Computed values

MgCdSSe (1 0 0) (Pmn21, #31), 8.3 Å slab
functional: HSE06
ionization potential: 6.70 eV

ZrIrCu (1 0 0) (Cmcm, #63), 4.2 Å slab
functional: HSE06
remark: doubtful: it includes the strain energy of another functional's geometry
γ_surf: 2.03 J/m²

Cu5Al11 (P4mm, #99)
functional: HSE06
density of states within about 0.4 eV of the Fermi energy: 0.277 states/eV per atom

Mg4In3 (P63/m, #176)
functional: PET-MAD-S 1.6 (machine-learned potential)
bulk modulus B0: 42 GPa

Zr3GeO8 (I-42m), P substituting for Ge, 1 in 4
functional: HSE06
calculated largest gap near EF: 5.141 eV
calculated gap between the highest occupied and lowest unoccupied levels: 0.000 eV
net spin magnetic moment per cell: 1 Bohr magnetons
maximum local spin moment: 0.328 Bohr magnetons

In2CrAlO6 (R3, #146), mercury-on-aluminum substitution (HgAl), 1 of 4 replaced
functional: vdW-DF2
net spin magnetic moment per cell: 11 Bohr magnetons
maximum local spin moment: 2.756 Bohr magnetons

Cd3ZnS2Te2 (P3m1), (11-20) surface, 6.4 Å film
functional: PBEsol
γ_surf: 0.29 J/m²

Sn7Ge2Si5 (R3m, #160), aluminum-on-germanium substitution (AlGe) (next to 1 Si and 3 Sn), 1 of 6 replaced
functional: r2SCAN+SOC
density of states within about 0.4 eV of the Fermi energy: 0.100 states/eV per atom